| crystal | symmetry | system | functional | remark | result |
|---|---|---|---|---|---|
| biaxially strained (−3.0%) clean Ge(001)-(2×1) | - | reaction SiH4(g) → SiH3* + H* (dissociative adsorption) at the two atoms of one dimer (bare Ge and bare Ge), in-plane supercell area 2.41 nm² | r²SCAN+rVV10 | - | length of the new Si-Ge bond in the product 2.37 Å; length of the new H-Ge bond in the product 1.54 Å |
| am-InGaZnO4 | - | Zn atom (with a share of the trapped electrons; neighbours O at 2.05, 2.07 and 2.09 Å; nearest metal Ga at 2.49 Å; 3.54 Å from the defect) at an O vacancy (charge 0; the missing O was bonded to 2 Ga and 1 Zn; nearest metals Ga at 2.3 Å, Zn at 2.7 Å, Ga at 3.1 Å, Ga at 3.2 Å and Zn at 3.5 Å) | LAK on r²SCAN geometries | such values missed their lab check; a learned potential made the glass; includes a lasting rearrangement of the glass; the sign means little, as η is near 1 | quadrupole coupling C_Q of ⁶⁷Zn -21.3 MHz; field-gradient asymmetry η 0.95 |
| CCCO* fragmentation step giving C2* + CO* on an Rh(211) slab | - | - | harmonic transition-state theory on optB88-vdW//rev-vdW-DF2 | the same calculation in rev-vdW-DF2 missed its lab check on barriers | log10 of the forward rate constant in s⁻¹ (200 °C) 8.2; log10 of the forward rate constant in s⁻¹ (300 °C) 9.1; log10 of the forward rate constant in s⁻¹ (400 °C) 9.8; log10 of the backward rate constant in s⁻¹ (300 °C, per site at unit coverages) 1.7 |
| gas-phase reaction Hf(CH3O)(MeCp)2(CH3) + SiH3OH → Hf(OSiH3)(CH3O)(MeCp)(CH3) + MeCpH | - | second reactant: a molecular model of a lone silanol, in its smallest model; surface modeled: silica; MeCpH: 1-methylcyclopentadiene | PW6B95-D3(BJ)//ωB97X-D3(BJ) | not checked against measurements | activation enthalpy at 298 K (from separated reactants, singlet path) 58.5 kJ/mol |
| 4H-SiC | P63mc | P on C's site, 4H polytype, quasi-cubic (k) C site, charge +1 | DFT-PBEsol | - | on-site force constant of P (softest direction) 24.5 eV/Å²; on-site force constant of P (intermediate direction) 24.5 eV/Å²; on-site force constant of P (stiffest direction) 25.1 eV/Å² |
| MoCl3 + SiH3Cl abstraction channel of the gas-phase MoCl4 + SiH3 reaction | - | - | transition-state theory with Eckart tunneling on ωB97M-V//ωB97X-D3(BJ) | not checked against measurements; in ωB97M-V at 300 °C it's limited by collisions, so only an upper bound; overstated, as the saddle lies below the reactants | log10 of the rate constant in cm³ molecule⁻¹ s⁻¹ (100 °C, high-pressure limit) -9.4; log10 of the rate constant in cm³ molecule⁻¹ s⁻¹ (200 °C, high-pressure limit) -9.4; log10 of the rate constant in cm³ molecule⁻¹ s⁻¹ (300 °C, high-pressure limit) -9.6; log10 of the rate constant in cm³ molecule⁻¹ s⁻¹ (400 °C, high-pressure limit) -10.0 |
| gas-phase reaction SiCl3CH3 → SiCl2CH2 + HCl | - | - | ωB97M-V//PBE0-D3(BJ) | - | reaction enthalpy at 298 K 345.3 kJ/mol |
| gas-phase dissociative ionization e⁻ + AgCp → Ag + Cp⁺ + 2 e⁻ | - | - | r²SCAN-D4//ωB97X-D3(BJ) | not checked against measurements | thermochemical threshold energy at 0 K 9.66 eV |
| a-InGaZnO (In:Ga:Zn = 2:1:3) | - | O atom (bonded to 1 In, 1 Ga and 1 Zn at 1.83 to 2.05 Å), pristine, quenched model 2 | HSE06 on r²SCAN geometries | such values missed their lab check; a learned potential made the glass; the sign means little, as η is near 1 | quadrupole coupling C_Q of ¹⁷O 4.59 MHz |
| RhSi | #62 | Cl_i | DFT-PBEsol | not checked against measurements; a host atom left its site as it relaxed; may not be converged with the cell's size; may depend on the cell's size | formation energy relative to that of Cl's most stable site (extreme Rh-rich limit, where a native defect costs no energy) 4.46 eV; formation energy relative to that of Cl's most stable site (extreme Si-rich limit, where a native defect costs no energy) 3.16 eV; formation energy relative to that of Cl's most stable site (chemical potentials midway between their two extremes) 2.95 eV |
| rock salt AlN with Ca on 12.5% of the cation sites and Ti on 12.5% of the cation sites | - | stress-free, one quasi-random Al36Ca6Ti6N48 cell | r²SCAN+rVV10 | - | volume per cation site 18.29 Å³ |
| Ti2AlC | P63/mmc | Cu migration by the interstitial mechanism | DFT-r2SCAN | - | Bader charge of Cu (in the lowest state) -2.40 e; magnetic moment of Cu (in the lowest state) 0.0 μB; relaxation volume (in the lowest state) 8.1 Å³; shortest Cu-Al distance (in the lowest state) 2.23 Å; shortest Cu-Ti distance (in the lowest state) 2.85 Å |
| Li3Pd | #225 | geometry optimized at the r²SCAN level | PBEsol + Boltzmann transport with a constant mean free path | not checked against measurements | transverse orbital magnetoresistance Δρ/ρ (averaged over three axes, with field times mean free path at 100 T nm) 1.3 %; transverse orbital magnetoresistance Δρ/ρ (averaged over three axes, with field times mean free path at 1000 T nm) 23 %; longitudinal orbital magnetoresistance Δρ/ρ (averaged over three axes, with field times mean free path at 100 T nm) 0.35 %; longitudinal orbital magnetoresistance Δρ/ρ (averaged over three axes, with field times mean free path at 1000 T nm) 5.2 % |
| single Pt-for-Ni substitution 2.1 Å under the mixed Al–Ni termination of NiAl(110) | - | - | r²SCAN+rVV10 on rescaled rev-vdW-DF2 geometries | the same calculation in rev-vdW-DF2 missed its lab check on pure metals | substitution energy (Pt taken from solid Pt, Ni returned to ferromagnetic solid Ni) -0.67 eV; segregation energy (from the like site 4.2 Å deep, negative if this site is favored) -0.14 eV |
| monoclinic HfO2 | - | V_O-In_Hf associate, O sublattice position coordinated by 3 Hf atoms, mean separation 2.08 Å, total spin magnetization 0 μB (charge state +1), 1 μB (charge state 0) | HISS | one charge is never the lowest (negative U); the host also self-traps holes; such values missed their lab check | emission width at 0 K (hole capture at charge 0) 0.53 eV |
| AlCu (100) surface | #12 | outer planes as cut: AlCu/Cu/Al/Al at depths of 0.0/1.1/1.2/1.5 Å, axes: 12.1 × 4.1 × 6.9 Å | r²SCAN+rVV10//rev-vdW-DF2 | not checked against measurements | surface energy 2.24 J/m2 |
| wurtzite GaN with Zn on 8.33% of the cation sites and Ti on 8.33% of the cation sites | - | (0001) film at +2% biaxial strain, one quasi-random Ga40Zn4Ti4N48 cell | DFT (LDA) | not checked against measurements | static permittivity perpendicular to c (at fixed strain) 11.36; static permittivity along c (at fixed strain) 13.22 |
| Ag cluster with 3 atoms on Pt(111) | - | most stable configuration found, no reaction with the surface | DFT-PBEsol | the same calculation in r2SCAN+rVV10 missed its lab check | binding energy per atom against isolated adatoms (positive if bound) 0.12 eV; energy to detach one atom as an isolated adatom 0.27 eV; energy per atom relative to the bulk metal 0.08 eV; binding energy per atom against free atoms (positive if bound) 3.01 eV |
| amorphous Al2O3 with 7.2 OH per 100 Å² of surface | - | reaction [C6H6N]* + Mo(MeCp)(CO)2(NO) → [C6H6N]Mo(MeCp)(CO)(NO)* + CO (Mo(MeCp)(CO)2(NO) = dicarbonyl(methylcyclopentadienyl)(nitrosyl)molybdenum) at a full inhibitor layer of aniline (bound by aniline + OH* → C6H6N* + H2O; 4.5 per nm²), in-plane cell area 1.11 nm², pressure of the gas 10 Pa | transition-state theory on ωB97M-V//r²SCAN+rVV10 | not checked against measurements; from a constrained structure, not a true saddle; one patch of a glass that a learned potential made; the final products' energy is unknown; the slab has a lower form; with estimated vibrations | log10 of the net rate per site in s⁻¹, ignoring competing reactions (150 °C) -48.5; log10 of the net rate per site in s⁻¹, ignoring competing reactions (250 °C) -39.7; log10 of the net rate per site in s⁻¹, ignoring competing reactions (350 °C) -33.8 |
| Br2 on beta-Si3N4 (0001) having 6.0 NH2/nm² plus 6.0 NH/nm² | - | coverage 0.67 × 10¹⁴ cm⁻², molecular state | r²SCAN+rVV10 | - | deformation energy of the surface 0.36 eV; deformation energy of the adsorbate 0.21 eV; interaction energy of the deformed adsorbate and surface -1.47 eV; nonlocal dispersion term of the adsorption energy -0.24 eV; zero-point energy change on adsorption 0.02 eV; highest harmonic wavenumber of the adsorbate 215 cm-1 |
| gaseous AsO2 | - | name: arsenic dioxide | ωB97M-V//ωB97X-D3(BJ) | - | O 2p share of the extra electron's orbital in the relaxed anion 70 %; As 4s share of the extra electron's orbital in the relaxed anion 14 %; As 4p share of the extra electron's orbital in the relaxed anion 10 %; share of the extra electron's orbital in the relaxed anion that lies outside the free atoms' occupied shells 6 %; root-mean-square radius of the extra electron's orbital in the relaxed anion 1.7 Å |
| gas-phase P(O)H2 fragmenting into PH2 and atomic oxygen | - | - | ωB97M-V//ωB97X-D3(BJ) | not checked against measurements | bond dissociation energy at 0 K 4.62 eV |
| amorphous TiO2 with 4.1 OH per 100 Å² of surface | - | H2 adsorbed on a full inhibitor layer of butanethiol (bound by BuSH + OH* → C4H9S* + H2O; 2.7 per nm²), in-plane cell area 1.46 nm² | transition-state theory on HSE06-D3(BJ)//r²SCAN+rVV10 | r2SCAN+rVV10 missed its lab check on layers' densities and losses; one patch of a glass that a learned potential made | Arrhenius activation energy of molecular desorption (250 °C) 0.03 eV; log10 of the rate constant of molecular desorption in s⁻¹ (150 °C) 12.5; log10 of the rate constant of molecular desorption in s⁻¹ (250 °C) 12.6; log10 of the rate constant of molecular desorption in s⁻¹ (350 °C) 12.6; log10 of the rate constant of molecular desorption in s⁻¹ (450 °C) 12.6 |
| wurtzite-type AlN with calcium substituted on 16.7% and silicon on 16.7% of the cation sites | - | (0001) thin film under -1% biaxial strain, one quasirandom Al32Ca8Si8N48 supercell | HSE06 on r²SCAN+rVV10 geometries | this method missed its lab check | computed band gap (counting any defect levels) 3.75 eV |